First-principles data

* SrLaZnRuO6 [P2_1]: HSE06 mean AM spin splitting at the HSE06 level 0.022 eV